[r2SCAN+rVV10] a free-standing (112) film of 8 cation layers cut from tetragonal (P42/nmc) Hf0.5Zr0.5O2, indexed on a 3.6 × 3.6 × 5.2 Å cell, Hf and Zr in alternate planes, bare (remark: not checked against measurements; the film left that phase as it relaxed, and what it became depends on the search): interlayer spacing between cation layers 1 and 2 (numbered from the surface, averaged over both faces) = 1.302 Å, interlayer spacing between cation layers 2 and 3 (numbered from the surface, averaged over both faces) = 2.224 Å, interlayer spacing between cation layers 3 and 4 (numbered from the surface, averaged over both faces) = 1.489 Å, interlayer spacing between cation layers 4 and 5 (numbered from the surface, averaged over both faces) = 2.128 Å